Simulation summary

- Al5In3P6As2 in #5: HSEsol (remark: doubtful: it includes the strain energy of another functional's geometry) formation energy referenced to the I212121 phases of In4P3As and Al4P3As 9.578 meV atom⁻¹